[rVV10] ScHfTe4 (P2/m), nanosheet, 1-layer slab: cleavage energy Ecl = 0.46 J/m²
[HISS] Zr2N2Se (P63/mmc), (10-11) facet, film thickness 6.1 Å: E_vac − E_CBM = 4.73 eV
[PET-OMat-S (machine-learned potential)] Cu3Al3SiSe8 (P-4): heat of formation = -0.58 eV per atom
[DFT-r2SCAN] hexagonal pentatitanium trisilicide, yttrium at the titanium position (8-fold site), 1/20 substitution: D(E) averaged from about 0.4 eV below to about 0.4 eV above EF = 0.671 states/eV per atom